Computed values

HSE06 run on BaPr2Sc2O7 in P4_2/mnm, N_O, Wyckoff 8j, x = 0.31, y = 0.31, z = 0.29 (remark: further charges may be stable; 4f levels left out) finished: acceptor ionization energy (0/-) = 2.12 eV, charge-state transition level (0/-) under the CBM = 3.06 eV